Computed values

Compound & Symmetry & Case & experiment & Functional & Remark & Result \\
\hline
InCu2BTe4 & I-4, No. 82 & - & - & GGA-PBEsol & doubtful & CBM effective mass 0.38 m_e \\
TiZnAl & P-6m2 & on the lattice of TiZnGa & - & SevenNet-l3i5 (machine-learned potential) & - & min. optical phonon freq. at Γ (imag. as negative) 126.0 1/cm \\
NiCoS2 & P-4m2 & - & - & r2SCAN+rVV10 & not the ground state; without LO-TO splitting & highest Γ-point phonon frequency 343 1/cm \\
spinel ZnIn2O4 & Fd-3m & - & - & vdW-DF & - & formation enthalpy -1.61 eV/atom \\
chalcopyrite CuInS2 & I-42d & - & thermal conductivity = 0.037 W/(cm K) (chalcopyrite) & GGA-PBEsol & doubtful: differences from other cells or methods may come from unequal k-meshes, smearings or other settings & mean phonon thermal conductivity κ$_{ph}$ at a temperature of 300 K 11.51 W/(m·K); phonon thermal conductivity perpendicular to the c-axis at 300 K 11.19 W/(m·K); κ$_L$,c(300 K) 12.15 W/(m·K); directionally averaged lattice thermal conductivity at 300 K without isotope scattering 11.57 W/(m·K) \\
MgZn$_3$Se$_2$Te$_2$ & Pm & on the lattice of CdZn3Se2Te2 & - & PET-OMat-S (machine-learned potential) & - & min. optical phonon freq. at Γ (imag. as negative) 40.28 1/cm \\
Ba$_2$SrSO$_6$ & Fm-3m & - & - & r2SCANh & - & calculated band-gap energy 5.28 eV \\
PtGe2 & Pnnm & on the lattice of PtSi2 & - & DFT-LDA & - & DOS near E$_F$ (about ±0.2 eV) 0.315 states/eV per atom \\
Pb2Sn2TeSSe2 & Pm & - & - & r²SCAN & - & Γ-point frequency of the computational cell's topmost phonon branch 202.3 1/cm; enthalpy of mixing ΔH$_{mix}$ from the P21/m end members PbSnSSe and PbSnTeSe 13.12 meV per atom \\
NaPSSe$_2$ & Immm & - & - & GGA-PBEsol & - & min. optical phonon freq. at Γ (imag. as negative) -59.63 1/cm \\
Y$_2$Se$_2$S & P-1 & - & - & r2SCAN+D3(BJ) & - & average ε$_∞$ 5.996; n$_{avg}$ (long-wavelength limit, mean over directions) 2.449 \\
Cs$_2$MnCl$_4$Br$_2$ & I4/mmm & - & - & PBEsol+DMFT & - & largest lasting magnetic moment of any d shell in the paramagnetic regime 3.305 Bohr magnetons; max. d-shell μ$_{inst}$ 3.512 Bohr magnetons \\
HfTiCN & P2/m & - & - & AM05 & - & volume per atom 10.7 A^3/atom \\
Cd3In2GaP3Se3 & Cm & +1.6% biaxial strain in the (010) plane & - & r²SCAN & - & min. optical phonon freq. at Γ (imag. as negative) 47.31 1/cm \\
SrCaSe4 & P2/c & - & - & HSE & - & min. optical phonon freq. at Γ (imag. as negative) 30.38 1/cm \\
BaMg$_2$Au$_2$ & I4/mmm & - & - & GGA-PBEsol & - & DOS near E$_F$ (about ±0.2 eV) 0.484 states/eV per atom; Hill shear modulus 18.66 GPa; E$_{Hill}$ 50.02 GPa; second-order elastic constant C$_{11}$ 70.10 GPa; second-order elastic constant C$_{12}$ 39.91 GPa; second-order elastic constant C$_{13}$ 43.72 GPa \\
Er2BiTe & R-3m & at 4.5 GPa & - & MS-PBEl & - & DOS near E$_F$ (about ±0.2 eV) 3.386 states/eV per atom; average electron speed at the Fermi level 0.571 10⁵ m/s; spin polarization P close to the Fermi level -95.14 %; highest spin magnetic moment among all atomic sites 2.582 Bohr magnetons \\
Ti$_3$MoCu$_2$ & P4/mmm & - & - & GGA-PBEsol & - & DOS near E$_F$ (about ±0.4 eV) 1.097 states/eV per atom \\
K$_2$Cu$_2$SSe & Amm2 & - & - & MACE-MPA-0+D3(BJ) (machine-learned potential) & - & volume per atom 27.3 A^3/atom \\
BaZn$_2$Ge$_2$ & I4/mmm & - & - & mBEEF & - & DOS near E$_F$ (about ±0.2 eV) 0.202 states/eV per atom \\
Sc$_3$AlN$_4$ & Cmmm & -1% biaxial strain in the (001) plane & - & PET-OMat-S (machine-learned potential) & - & volume per atom 10.7 A^3/atom \\
BaTiO$_3$ (barium titanium oxide) & R-3 & - & BaTiO3 (P4mm): static permittivity = 1700 (ceramic, 298 K) & r2SCAN+D3(BJ)-ATM & - & low-frequency dielectric constant 16.3 \\
GaPS2Se2 & C2, No. 5 & - & - & r²SCAN & - & formation enthalpy -0.45 eV/atom \\
B$_4$PAsSb$_2$ & Pmm2 & at 6 GPa & - & r²SCAN & - & volume per atom 14.6 A^3/atom \\
VMo$_2$ & P-3m1 & - & - & GGA-PBEsol & - & second-order elastic constant C$_{13}$ 202.3 GPa; second-order elastic constant C$_{33}$ 355.9 GPa; second-order elastic constant C$_{44}$ 122.2 GPa; direction-averaged ω$_p$ 7.234 eV; ħω_p,ab 6.878 eV; Drude plasma frequency for light polarized along c 7.899 eV \\
MgY$_2$O$_4$ & Imma & - & - & HSE & - & formation enthalpy -3.32 eV/atom \\
ZnLi$_3$ & I4/mmm & on the lattice of ZnAl3 & - & GGA-PBEsol & - & resistivity ρ at 300 K 12.5 μΩ cm \\
InGa$_3$AlP$_5$ & Cm & - & - & GFN1-xTB (tight binding) & - & enthalpy of mixing ΔH$_{mix}$ from the Imm2 end members Ga$_4$AlP$_5$ and In$_4$AlP$_5$ -70.36 meV per atom \\
Ca2MoO5 & C2 & - & - & SCAN & doubtful & CBM effective mass 3.43 m_e \\
LaIn$_4$AgS$_8$ & R3m & - & - & GGA-PBEsol & - & formation enthalpy -0.78 eV/atom \\
KCsAl$_2$Si$_2$ & P4mm & - & - & rSCAN & - & DOS near E$_F$ (about ±0.2 eV) 0.104 states/eV per atom \\
Sc$_4$HfTaCo$_6$ & I4/mmm & - & - & SevenNet-0 (machine-learned potential) & - & volume per atom 15.2 A^3/atom \\